Calculated properties

The band of the antisymmetric C-H stretch of CH3 bonded to C (2 modes per cell) at the reacting site before the step O-H* + O-Si(nPr)Cl2* → (O)2Si(nPr)Cl* + HCl (earlier: Si(nPr)Cl3 binds at O-H and loses Cl as HCl) on amorphous SiO2 slab bearing 4.1 OH per square nanometer of surface (in-plane cell area of 1.5 nm²) was studied in rev-vdW-DF2 (remark: not checked against measurements; one small patch, and a learned potential made the glass), where its infrared intensity per cell for polarization perpendicular to the surface equals 8.0 km/mol.